Simulation summary

formula	symmetry	case	theory	remark	result
NaYRuH6	F-43m	interstitial H, in the growth that favours it most	r2SCAN with HSE06 band edges	-	defect formation energy of the +1 charge state for EF at the valence band edge -0.85 eV; defect formation energy of the -1 charge state for EF at the valence band edge 5.71 eV
chalcopyrite-ordered GaSb0.5As0.5	-	substitutional O on the Sb site (O_Sb), Δμ at the growth limit of lowest defect ΔHf	r2SCAN+rVV10 with HSE06 band edges	further charges may be stable	defect formation energy of the 0 charge state for EF at the valence band edge 2.95 eV; defect formation energy of the -1 charge state for EF at the valence band edge 3.01 eV; defect formation energy of the -2 charge state for EF at the valence band edge 4.30 eV; defect formation energy of the -3 charge state for EF at the valence band edge 5.74 eV